crystal, symmetry, case, functional, calculated maximum bandgap in the neighbourhood of the Fermi energy [eV], calculated occupied-unoccupied gap [eV]
Sn2Ge7Si7, C2, -, HSE06, 1.027, 1.027
Na4SiGeO6, Cm, "neutral Na vacancy (V_Na) (site 2 of 4), 24 atoms/cell", vdW-DF-cx, 3.373, 0.000